DFT results

1. TaCl5 at the CH3-terminated Si(111) surface, one CH3 per topmost Si, coverage 0.87 × 10¹⁴ cm⁻², molecular state: r2SCAN+rVV10 (remark: the gap nearly closes, so it's sensitive to the cell and method) slab deformation energy 0.00 eV, adsorbate contribution to the deformation energy 0.10 eV, adsorbate-surface interaction energy E_int at the adsorbed geometry -0.51 eV, nonlocal dispersion contribution to the adsorption energy -0.33 eV, change in zero-point energy upon adsorption 0.01 eV, largest harmonic wavenumber of the adsorbed species 427 cm-1